As₄Ga₂GeHg (space group I4̄2m) by HSE → formation energy -0.23 eV per atom
CdZnGe2P4 (space group I-4) by r²SCAN → formation energy -0.22 eV per atom
Cm₇Mo₇O₃₀ (space group R3̄) by r2SCAN+U → formation energy -2.71 eV per atom
MgInSbTe (space group R3m) by r2SCAN+rVV10 → formation energy -0.56 eV per atom